Calculated properties

1. Zr3N4 [R-3m], O substituting for N (3-fold site), 1 in 28: HSE06 (remark: doubtful: it includes the strain energy of another functional's geometry) ΔE_sub -1.66 eV
2. LaLuCu2O2Se2 [P4mm], Sb substituting for Se (site 2 of 2), 1 in 8: SevenNet-0 (machine-learned potential) ΔE_sub 1.76 eV
3. Ga2Al3N4P [I-4m2, tetragonal], nitrogen-site carbon (next to 4 Al), 1 in 20: r²SCAN ΔE_sub 3.06 eV
4. MgHgZnTe3 [Cm, monoclinic], mercury-site bismuth, 1 in 6: HSE06 (remark: doubtful: it includes the strain energy of another functional's geometry) ΔE_sub 1.83 eV
5. ilmenite-type MgGeO3 [R-3], Co substituting for Mg, 1 in 8: r²SCAN ΔE_sub 3.93 eV
6. K6CuSi2O8 [P-1, triclinic], oxygen-site fluorine (site 4 of 4), 1 in 16: HSE06 ΔE_sub -0.75 eV
7. BaZrO3 [I4/mcm], Y substituting for Ba, 1 in 8: r²SCAN ΔE_sub 1.63 eV
8. Pt2CuAl3 [P-4m2], Ge substituting for Al (next to 4 Pt), 1 in 12: r²SCAN+SOC (remark: doubtful: it includes the strain energy of another functional's geometry) ΔE_sub 0.86 eV
9. CdBr2, cadmium-site zinc in a sheet, 1 in 12: PBEsol ΔE_sub 0.20 eV
10. delafossite LaCuO2 [R-3m], Li substituting for Cu, 1 in 8: r²SCAN ΔE_sub -1.79 eV
11. Na2InRhO4 [P2/m], Mg substituting for Na (site 1 of 2), 1 in 8: MACE-MPA-0+D3(BJ) (machine-learned potential) ΔE_sub -0.57 eV
12. ordered YTe0.5S0.5 [R3m, rhombohedral], tellurium-site iodine, 1 in 13: r²SCAN+SOC (remark: doubtful: it includes the strain energy of another functional's geometry) ΔE_sub 1.26 eV
13. Ca5Ag2Cd [Fmmm, orthorhombic], silver-site mercury, 1 in 8: r²SCAN ΔE_sub -0.58 eV
14. CrCuAl [P4/nmm, tetragonal], aluminum-site cadmium, 1 in 8: HSE06 ΔE_sub 1.57 eV
15. Rb4CdP2 [R-3m, rhombohedral], phosphorus-site sulfur, 1 in 8: PBEsol (remark: doubtful) ΔE_sub -0.91 eV
16. Ca2SnSe4 [Pbam], Br substituting for Se (next to 4 Ca and 1 Sn), 1 in 16: r²SCAN ΔE_sub -0.63 eV
17. Gd2ZnO4 [C2/m], Al substituting for Zn, 1 in 4: HSE06 (remark: doubtful: the cell isn't fully relaxed) ΔE_sub -2.41 eV
18. Rh5PtAl6 [C2/m], Ge substituting for Al (next to 6 Al, 2 Pt and 6 Rh), 1 in 18: HSE06 ΔE_sub 1.85 eV
19. Ta2N [P-31m], O substituting for N (site 2 of 2), 1 in 9: r²SCAN ΔE_sub -0.28 eV
20. Ta5Al3C [P-31m, trigonal], aluminum-site indium, 1 in 18: r²SCAN ΔE_sub 1.28 eV
21. CaPd4Ge2 [P4_2/mnm, tetragonal], palladium-site gold, 1 in 16: optB88-vdW (remark: doubtful: it includes the strain energy of another functional's geometry) ΔE_sub 0.51 eV
22. W2MoSe2Te4 [P-6m2], Nb substituting for Mo, 1 in 4: TM (remark: doubtful: it includes the strain energy of another functional's geometry) ΔE_sub -0.92 eV
23. WV2O6 [P42/mnm], Cr substituting for W, 1 in 4: r²SCAN+rVV10 ΔE_sub -0.32 eV
24. MAX-phase V2GaC, carbon-site selenium, 1 in 8: r²SCAN+SOC (remark: doubtful: it includes the strain energy of another functional's geometry) ΔE_sub 4.06 eV
25. Au2Cu2SnBi [I4mm, tetragonal], gold-site zinc (next to 1 Au, 4 Bi, 4 Cu and 1 Sn), 1 in 10: GAM (remark: doubtful: it includes the strain energy of another functional's geometry) ΔE_sub 0.19 eV
26. Sc4Ge2O [I4/mmm, tetragonal], germanium-site indium, 1 in 10: HSE06 ΔE_sub 1.01 eV
27. D019 WIr3 [P63/mmc], Lu substituting for W, 1 in 6: r²SCAN ΔE_sub -1.36 eV
28. BaMoO4 [C2/c, monoclinic], molybdenum-site arsenic, 1 in 4: LDA (remark: doubtful: it includes the strain energy of another functional's geometry) ΔE_sub 5.53 eV
29. Cu2HfAs2 [P-3m1, trigonal], arsenic-site sulfur, 1 in 18: MS1 (remark: doubtful: it includes the strain energy of another functional's geometry) ΔE_sub 0.14 eV
30. ScGe2BiSe5 [P3m1], Li substituting for Ge (site 2 of 2), 1 in 8: HSE06 (remark: doubtful: it includes the strain energy of another functional's geometry) ΔE_sub -1.76 eV
31. V2Ru [I4/mmm, tetragonal], ruthenium-site osmium, 1 in 9: MACE-MPA-0 (machine-learned potential) ΔE_sub -0.15 eV
32. Mg3CuAl3Ge2 [P31m, trigonal], germanium-site antimony, 1 in 6: optB86b-vdW (remark: doubtful: it includes the strain energy of another functional's geometry) ΔE_sub 0.34 eV